Computed values

| Compound | Space group | System | Method | Remark | Highest optical phonon frequency at Γ [cm⁻¹] |
|---|---|---|---|---|---|
| Li2RhGa | F-43m | +2.4% biaxial strain in the (001) plane | LDA | without LO-TO splitting | 444 |
| rhombohedral LiRhSi2O6 | R3 | - | CHGNet 0.3.0 (machine-learned potential) | without LO-TO splitting | 763 |
| triclinic MgGe2O5 | P-1 | - | PBEsol | without LO-TO splitting | 819 |
| cubic MoGa12 | Im-3 | - | PBEsol | without LO-TO splitting | 216 |